DFT results

Crystal, Symmetry, System, Theory, Result
Nb2Rh3In2, "R-3m, #166", -, r2SCAN, worst-axis resistivity scaling figure of merit ρ0 × λ 37.8 ×10⁻¹⁶ Ω m²; spin polarisation of the current 21 %
WMoTeS3, "P3m1, #156", -, r2SCAN+rVV10, "number of electrons in occupied 5p states per Te atom 4.0; tellurium 5p band centre (filled states only, Fermi level at zero) -3.76 eV; number of electrons in occupied 3p states per S atom 4.3; sulfur 3p band centre (filled states only, Fermi level at zero) -4.87 eV"
Pd6GaSn, "P4/mmm, #123", 119Sn Mössbauer parameters, r2SCAN, chemical isomer shift of tin relative to SnO2 or CaSnO3 1.66 mm/s; Sn quadrupole splitting -0.05 mm/s; zz component of the Sn electric-field-gradient tensor in its principal axis system 0.55 ×10²¹ V/m²; asymmetry parameter of the electric field gradient at Sn 0.00
Na4LiVCl8, "Cmmm, #65", -, r2SCAN+U, calculated direct gap Eg^dir 1.67 eV
C4H12Cl3N4O2Rh, "P-1, #2", -, r2SCAN+rVV10 shifted to the HSE06 gap, n∞ 1.72; electronic contribution to the dielectric constant 2.97; index of refraction n for 589 nm light 1.75; long-wavelength birefringence 0.079; optical anisotropy Δn (589 nm) 0.086; Abbe no. 34
Nd3S2Br5, "Pnma, #62", -, r2SCAN+rVV10, number of electrons in occupied 5d states per Nd atom 1.7; number of electrons in occupied 3p states per S atom 4.7; occupied S 3p band centre relative to the VBM -1.29 eV; number of electrons in occupied 4p states per Br atom 5.4; occupied Br 4p band centre relative to the VBM -2.09 eV
Tl3Mn2Br3Cl4, "Immm, #71", -, r2SCAN+U+rVV10, absolute local spin moment on Mn including SOC 4.39 μB
Y2Ru2In, "P4/mbm, #127", -, r2SCAN, zz component of the Y electric-field-gradient tensor in its principal axis system 6.75 ×10²¹ V/m²; asymmetry parameter of the electric field gradient at Y 0.91; zz component of the Ru electric-field-gradient tensor in its principal axis system -6.78 ×10²¹ V/m²; asymmetry parameter of the electric field gradient at Ru 0.71; Ru quadrupolar coupling constant CQ (absolute value) 75.4 MHz; highest ν_NQR(Ru) 20.9 MHz
ZnSc5Se4, "I4/m, #87", -, r2SCAN, "ε″ (interband, 3 eV) 6.0; ε″ (interband, 5 eV) 7.0"
CuAl2Br8, "C2/m, #12", -, r2SCAN+rVV10 shifted to the HSE06 gap, n∞ 1.88; electronic contribution to the dielectric constant 3.52; index of refraction n for 589 nm light 2.09; long-wavelength birefringence 0.166; optical anisotropy Δn (589 nm) 0.263; photon energy at which the direct absorption coefficient reaches 1 μm⁻¹ 2.15 eV
La3PSe2, "C2/m, #12", -, r2SCAN+rVV10, hyperbolic bandwidth 0.00 eV; ⟨ε2^inter⟩ (800–2500 nm) 5.5
HoErO2Se, P21/m, -, r2SCAN, Er–O nearest-neighbor distance 2.18 angstrom; Ho–O nearest-neighbor distance 2.20 angstrom; Ho–Se nearest-neighbor distance 2.93 angstrom